Calculated properties

## nickel at a Σ3 (112)[11̄0] symmetrical tilt grain boundary in face-centered cubic aluminum, solute coverage 1.28 atoms/nm²
RPBE results
remark: the same calculation in r2SCAN missed its lab check
minimum segregation energy over all sites, relative to the most stable bulk Al site (negative if bound): -0.56 eV